First-principles data

gas-phase reaction Ru(cyclo[CHCHCHCHN])(EtCp) + Si(OH)3(Si(OH)3) → Ru(Si(OH)3)(EtCp) + Si(OH)3(cyclo[NCHCHCHCH]), second reactant: a molecular model of an oxygen vacancy, which is an Si-Si bond; surface modeled: silica by ωB97X-D3(BJ) (remark: the new group bends back onto the metal, which a surface may not allow) -> length of the newly formed Ru–Si bond in the first product 2.30 Å, first-product Mayer bond order for the newly created Ru–Si bond 0.97, Hirshfeld charge of Ru in the first product 0.23 e